First-principles data

Compound, Symmetry, Theory, Result
MnTiO3, C2/m, r²SCAN+U, mean Mn Bader volume 11.2 Å^3; mean Ti Bader volume 7.4 Å^3; mean O Bader volume 13.4 Å^3
La3NiAl3Sn2, "P-62m, #189", r²SCAN, mean La Bader volume 23.7 Å^3; mean Ni Bader volume 21.5 Å^3; mean Al Bader volume 19.9 Å^3; mean Sn Bader volume 34.5 Å^3
Rb2NaErF6, "Fm-3m, #225", r²SCAN, mean Rb Bader volume 25.5 Å^3; mean Na Bader volume 7.7 Å^3; mean Er Bader volume 12.2 Å^3; mean F Bader volume 16.4 Å^3
Sc4GaSe2S, P2/m, r²SCAN, mean Sc Bader volume 11.5 Å^3; mean Ga Bader volume 29.1 Å^3; mean Se Bader volume 29.3 Å^3; mean S Bader volume 26.2 Å^3
Zr3SiN, "Cmcm, #63", r²SCAN, mean Zr Bader volume 15.4 Å^3; mean Si Bader volume 24.4 Å^3; mean N Bader volume 12.6 Å^3
SrCr(PO4)2, "P-1, #2", r²SCAN+U, mean Sr Bader volume 17.3 Å^3; mean Cr Bader volume 7.2 Å^3; mean P Bader volume 2.8 Å^3; mean O Bader volume 15.2 Å^3
chenite Pb4Cu(SO4)2(OH)6, -, r²SCAN+U, mean Pb Bader volume 22.8 Å^3; mean Cu Bader volume 9.8 Å^3; mean H Bader volume 2.1 Å^3; mean S Bader volume 3.5 Å^3; mean O Bader volume 15.0 Å^3
Sc3Co2Cu, "P4/mmm, #123", r²SCAN, mean Sc Bader volume 11.1 Å^3; mean Co Bader volume 21.0 Å^3; mean Cu Bader volume 21.4 Å^3
Nb6Mo5Ge, "Immm, #71", r²SCAN, mean Nb Bader volume 15.0 Å^3; mean Mo Bader volume 18.2 Å^3; mean Ge Bader volume 18.7 Å^3
Rb3PaU3Te8, "R-3m, #166", r²SCAN+rVV10, mean Rb Bader volume 30.4 Å^3; mean Pa Bader volume 23.8 Å^3; mean U Bader volume 24.6 Å^3; mean Te Bader volume 50.5 Å^3
Ra3Mg2Sb4, C2/m, r²SCAN+rVV10, mean Ra Bader volume 34.3 Å^3; mean Mg Bader volume 8.4 Å^3; mean Sb Bader volume 53.9 Å^3
PdPt4Ag4, "I4/mmm, #139", r²SCAN, mean Pd Bader volume 16.0 Å^3; mean Pt Bader volume 17.3 Å^3; mean Ag Bader volume 14.8 Å^3
Mg5PdPt4, "P4/mmm, #123", r²SCAN, mean Mg Bader volume 5.2 Å^3; mean Pd Bader volume 24.8 Å^3; mean Pt Bader volume 26.0 Å^3
CsSrMn2Cl8, "P-3, #147", r²SCAN+U+rVV10, mean Cs Bader volume 38.3 Å^3; mean Sr Bader volume 18.8 Å^3; mean Mn Bader volume 13.0 Å^3; mean Cl Bader volume 33.9 Å^3
Ag2OsBr6, R-3, r²SCAN+rVV10, mean Ag Bader volume 20.5 Å^3; mean Os Bader volume 15.5 Å^3; mean Br Bader volume 29.9 Å^3
La3Zn7Ga4, "C2/m, #12", r²SCAN, mean La Bader volume 22.2 Å^3; mean Zn Bader volume 18.0 Å^3; mean Ga Bader volume 20.6 Å^3